Simulation summary

With PBEsol, we obtain for the (010) monoclinic TiV₄Cr surface [C2/m, #12] (film thickness 6.2 Å) a N(E) within ~0.2 eV of E_F of 1.411 states/eV per atom.
With TASK, we obtain for the (110) tetragonal Rh₄Pt₅ surface [I4/mmm, #139] (film thickness 11.6 Å) a N(E) within ~0.2 eV of E_F of 1.781 states/eV per atom.
With r²SCAN+rVV10, we obtain for the (110) tetragonal Fe₄Pt surface [I4/m, #87] (film thickness 9.2 Å) a N(E) within ~0.2 eV of E_F of 0.733 states/eV per atom, a spin polarization ratio near the Fermi energy of -57.18 % and a largest on-site spin moment of 3.271 Bohr magnetons.
With vdW-DF-cx, we obtain for MgZrCo [Cmcm] a N(E) within ~0.2 eV of E_F of 0.723 states/eV per atom.
Calculations on a thin film exposing the (010) face of Mn₅Fe (ca. 11 Å thick) with HISS (remark: doubtful: the run may have ended in a false, metastable or unconverged electronic or spin state) yield a N(E) within ~0.2 eV of E_F of 0.301 states/eV per atom, a spin polarization ratio near the Fermi energy of -2.10 % and a largest on-site spin moment of 4.013 Bohr magnetons.
With HSE06, we obtain for YCuBi2 [P4/nmm] (remark: doubtful) a N(E) within ~0.2 eV of E_F of 0.276 states/eV per atom.
Calculations on the (110) tetragonal Mg₅ZnGa₄ surface [P4/mmm, #123] (film thickness 4.7 Å) with r²SCAN+SOC yield a N(E) within ~0.2 eV of E_F of 0.327 states/eV per atom.
Calculations on the (110) surface of Ta2NbRu [Fm-3m] (11.3 Å film) with PBEsol yield a N(E) within ~0.2 eV of E_F of 0.882 states/eV per atom.
Calculations on a thin film exposing the (001) face of Ti₂Nb (thickness of about 13 Å, with substitution of the outermost Ti by Hf) with LDA yield a N(E) within ~0.2 eV of E_F of 1.417 states/eV per atom.
With r²SCAN+SOC, we obtain for the (110) tetragonal Ta₂WAl surface [P4/mmm, #123] (film thickness 7.0 Å) a N(E) within ~0.2 eV of E_F of 0.717 states/eV per atom.
With LDA, we obtain for tetragonal MgCd₄O₅ [I4/mmm, #139] a N(E) within ~0.2 eV of E_F of 0.167 states/eV per atom.
Calculations on monoclinic NbWS₃Se [Pm, #6] with rev-vdW-DF2 yield a N(E) within ~0.2 eV of E_F of 0.444 states/eV per atom.